DFT results

With DFT-r2SCAN, we obtain for an O atom (bonded to 2 In and 2 Zn; 2.97 Å from the defect) at an O vacancy holding one H (charge -1; as H on metal; the missing O was bonded to 1 In and 3 Zn; nearest metals In at 1.5 Å, Zn at 1.8 Å, Zn at 1.9 Å, Zn at 2.2 Å and In at 3.3 Å) in amorphous InZnO_x (In/Zn = 1/3) (remark: not checked against measurements; a learned potential made the glass; it may ionize in a larger cell; metals trap two of the electrons, and in HSE06 such forms are almost never as stable as charge +1; without the cell's charged background, about 0.2 eV higher per unit of positive charge; with the core hole its sign may differ) an initial-state O 1s core-level binding energy shift relative to the O average in the defect-free film of 0.41 eV and an initial-state oxygen 1s core-electron binding energy minus that of the same atom without the defect of -0.04 eV.

Calculations on a periodic (110) heterostructure of alternating SrTiO3 and SrZrO3 perovskite layers (2 then 2 cation planes per repeat, zero-stress cell, Pc (No. 7)) with r2SCAN+rVV10 (remark: not checked against measurements) yield an average bond length dav of Sr of 2.704 Å, a shortest Sr bond length of 2.481 Å, a Sr effective coordination number of 9.3, a maximum strontium offset with respect to its site in the ideal structure of 0.27 Å, an average bond length dav of Ti of 1.947 Å and a shortest Ti bond length of 1.840 Å.

Calculations on the reaction CF3C(O)CC(CF)O* → CC(O)CC(CF3)O* + F* on Al/Cu-terminated θ-CuAl2(101) with harmonic transition-state theory on rev-vdW-DF2 (remark: this method missed its lab check on barriers) yield a base-10 logarithm of the forward reaction rate constant in s⁻¹ at 200 °C of 11.1, a base-10 logarithm of the forward reaction rate constant in s⁻¹ at 300 °C of 11.5, a base-10 logarithm of the forward reaction rate constant in s⁻¹ at 400 °C of 11.8 and a 300 °C reverse rate constant per site at unit coverages, log10(k/s⁻¹) of -8.4.

Calculations on the Nb(111)/w-AlN(0001)/Nb(111) capacitor in short circuit (8 cation planes thick, bcc Nb strained to fit the film, abrupt single-domain model, planes counted from the interface that the polarization points away from) with r2SCAN+rVV10 (remark: not checked against measurements; an electrode reconstructed) yield a layer-averaged cation Bader charge (cation layer 7) of 2.40 e and a layer-averaged cation Bader charge (cation layer 8) of 1.89 e.